First-principles data

When interstitial C in ZrSiO4 (I41/amd) is calculated with DD-RSH-CAM, the nearest-neighbor C-O distance (charge state +4) is 1.37 Å, the nearest-neighbor C-O distance (charge state +2) is 1.22 Å, the nearest-neighbor C-O distance (charge state 0) is 1.25 Å, the nearest-neighbor C-O distance (charge state -1) is 1.35 Å and the nearest-neighbor C-O distance (charge state -2) is 1.45 Å.